When the recoil ejection of HfF from the surface of fluorinated (001) surface of monoclinic HfO2, 7.6 bridging F per nm², with 5.7 O per nm² subsequently replaced by 2 F each (single trajectory, 7.658 eV kick to the whole HfF group along the outward normal (2 Hf-O and 5 Hf-F surface bonds, Hf 1.61 Å below the topmost atom), 1.06 nm² cell at 0 K, fragment taken as the kicked atoms with the ligands they carried, less any lost on the way) is calculated with r²SCAN molecular dynamics (remark: may be off, as the trajectory didn't conserve energy well), the greatest force pulling the departing fragment back is 3.39 eV/Å and the rise of the departing fragment at the greatest force is 0.53 Å.
When a surface N atom (bonded to 3 Ti, and to Ti of the adsorbate; 0.1 Å above the adsorbate-free surface's top heavy atom) beside the adsorbed product of the step N-TiCl3* + H → N-TiCl2* + HCl (earlier: TiCl4 binds at N-H and loses Cl as HCl) on NH/TiN(111) (1 ML, bulk-continuation N sites) (adsorption density 1.08 nm⁻²) is calculated with r²SCAN ΔSCF on r²SCAN+rVV10 geometries (remark: its lab check passed, but had no case like this; an idealized termination; the product may have lower forms), the core-level N 1s binding energy (from the Fermi level, calibrated to one measured line) is 396.36 eV, the core-level N 1s binding-energy shift (relative to the substrate's own line) is -0.86 eV, the initial-state part of the N 1s shift (relative to the substrate's own line) is -0.88 eV and the final-state (screening) part of the N 1s shift (relative to the substrate's own line) is 0.02 eV.
When a substitutional Cl impurity in cubic diamond (carbon) (net magnetization 2 μB (q = -1), 1 μB (q = -2)) is calculated with DD-r²SCAN (remark: such values missed their lab check), the vertical photoionization energy (electron release from charge -2) is 0.31 eV and the vertical emission energy if radiative (hole capture at charge -2) is 5.28 eV.
We ran r2SCAN meta-GGA on the S–H complex (S_As–H_i) in CuAu-type In0.5Ga0.5As (net charge 0 e, In/Ga ordering on alternate (001) planes, unlike the near-random real alloy) (remark: such values missed their lab check, which had only other elements; one k-point can split like atoms by about 0.3 eV) and found that its initial-state Ga 2p binding-energy shift from the perfect crystal (one atom 1.0 Å from the defect's centre) is -0.77 eV, its initial-state Ga 2p binding-energy shift from the perfect crystal (one atom 4.1 Å from the defect's centre) is 0.18 eV, its initial-state In 3d binding-energy shift from the perfect crystal (mean over 2 atoms 4.2 Å from the defect's centre, the lower in value of 2 sorts there) is -0.11 eV, its initial-state In 3d binding-energy shift from the perfect crystal (mean over 2 atoms 4.2 Å from the defect's centre, the higher in value of 2 sorts there) is 0.33 eV and its initial-state Ga 2p binding-energy shift from the perfect crystal (one atom 4.3 Å from the defect's centre) is -0.15 eV.
When the reaction Hf(CpH)(NH2)Cl* → Hf(NH2)Cl* + CpH* on Hf/N-terminated HfN(100) is calculated with harmonic transition-state theory on RPBE//rev-vdW-DF2 (remark: the barrier may be too low, as DFT didn't follow the whole path), the log10 of the forward rate constant in s⁻¹ (200 °C) is -3.5, the log10 of the forward rate constant in s⁻¹ (300 °C) is -0.5, the log10 of the forward rate constant in s⁻¹ (400 °C) is 1.6 and the log10 of the backward rate constant in s⁻¹ (300 °C, per site at unit coverages) is 5.1.
When the band of the Al-O stretch of OH bonded to Al (mixed with the Al-O stretch of O bonded to Al, Ga and Zn; the higher in wavenumber of 2 such; one mode per cell) at the reacting site after the step O-AlMe(OiPr)* + H2O → O-Al(OH)(OiPr)* + CH4 (earlier: AlMe2(OiPr) monomer binds at O-H and loses Me as CH4) on a-InGaZnO4 with 6.9 surface OH sites per nm² (in-plane cell area of 1.2 nm²) is calculated with DFT (PBEsol) (remark: one small patch, and a learned potential made the glass; the product may have lower forms), the mean length of the stretching bonds is 1.713 Å.
We ran r2SCAN meta-GGA on the F–N complex (F_O–N_O) in rutile tin dioxide (P4_2/mnm) (charge 0, C2v symmetry, local vibrational mode: the 3rd highest of 3, in a phonon gap) and found that its share of the mode's kinetic energy (on the defect's F) is 0.79 and its angle of the motion from the c axis (for the defect's F) is 90 degrees.
When a single Mo adatom on Cu(100) with Cr in a quarter of its top layer is calculated with RPBE (remark: not checked against measurements; functionals disagree on its spin; the added element's arrangement is assumed), the hopping diffusion barrier in the easiest direction is 1.003 eV and the hopping diffusion barrier in the second easiest direction is 1.003 eV.
When C on O's site next to Mg on Ga's site in β-Ga2O3 (C2/m) (charge 0, spin 1/2, on the O site with 3 Ga at a mean 1.91 Å and the Ga site with 6 O at a mean 2.00 Å, about C1 symmetry, nucleus: Ga with 5 O at 1.97 to 2.08 Å and 1 C at 2.02 Å, 2.02 Å from the atom with the most spin) is calculated with PBEsol on HSE06 geometries, the quadrupole coupling eQVzz/h of ⁶⁹Ga is -28.7 MHz and the net spin on the atom (in its Voronoi cell) is 0.012 electrons.
When Fe replacing Ge in tetragonal germanium dioxide (ground-state configuration in each charge state) is calculated with r2SCAN meta-GGA (remark: one charge would lose its carrier to a band; not checked against measurements), the transition level above valence band (+1/0) is -0.11 eV, the pressure coefficient of the transition level's height above the valence band (+1/0) is -6 meV/GPa and the pressure coefficient of the transition level's depth below the conduction band (+1/0) is 57 meV/GPa.
We ran r2SCAN meta-GGA on an O atom (bonded to 1 In, 1 Ga and 1 Zn at 1.83 to 2.12 Å) in amorphous In-Ga-Zn oxide (In:Ga:Zn = 3:2:1) (defect-free, quenched sample 4) (remark: such values missed their lab check; a learned potential made the glass) and found that its quadrupole coupling C_Q of ¹⁷O is 5.93 MHz and its field-gradient asymmetry η is 0.45.
When the aqueous conversion of [Fe(C6H5O7)(OH)(H2O)2]²⁻ (octahedral, quintet, ligand bound by 1 alcohol OH and 2 carboxyl O, protonated at coordinated alcohol O) to [Fe(C6H5O7)(OH)(H2O)]²⁻ (trigonal bipyramidal, quintet, ligand bound by 1 alcohol OH and 2 carboxyl O, protonated at coordinated alcohol O) (balanced by liquid water; ligand, in any protonation state: citrate) is calculated with r²SCAN-D4/SMD//B3LYP-D4 with no outer waters (remark: not checked against measurements), the standard Gibbs energy change at 25 °C is 2.7 kJ/mol.
We ran HSE06 ΔSCF on r²SCAN+rVV10 geometries on an F atom (in CH3F4W; bonded to W; accepting an H bond from O; one of 4 alike) of the adsorbed product of the step O-WF5* + AlMe3 → O-WMeF4* + AlMe2F (earlier: WF6 binds at O-H and loses F as HF) on SiO2(101) (α-cristobalite, single SiOH: 4.9 nm⁻²) (adsorption density 0.61 nm⁻²) (remark: its lab check passed, but had no case like this; the product may have lower forms) and found that its core-level F 1s binding energy (from the vacuum level of the adsorbate-free surface, calibrated to one measured line) is 691.27 eV.
We ran HSE06 on r²SCAN geometries on an O atom (bonded to 2 Ga and 1 Zn; 3.11 Å from the defect) at an O vacancy (charge 0; the missing O was bonded to 1 In, 1 Ga and 1 Zn; nearest metals Ga at 1.5 Å, In at 1.8 Å, Zn at 2.5 Å, Ga at 3.3 Å and Ga at 3.5 Å) in amorphous In-Ga-Zn oxide (In:Ga:Zn = 1:4:1) (remark: such values missed their lab check; a learned potential made the glass) and found that its quadrupole coupling C_Q of ¹⁷O is 5.91 MHz.
When interstitial Si in hafnium diboride (P6/mmm) is calculated with RPBE on r²SCAN geometries (remark: not checked against measurements; may not be converged with the cell's size; it pushes an atom of B off its site), the solution energy (against bulk Si) is 8.13 eV.
We ran r²SCAN molecular dynamics on the recoil ejection of F from the surface of surface obtained by adding 1.3 F atoms per nm² to bare Ru(0001) (PKA: outermost F with 3 F–Ru bonds to the surface, direction: outward normal, cell: 0.76 nm², temperature: 0 K) (remark: this method missed its lab check on differences between elements' cohesive energies; the fragment may still share charge with the slab where its flight was stopped) and found that its threshold recoil energy is 4.22 eV and its ratio of the threshold recoil energy to the frozen-atom removal energy is 1.01.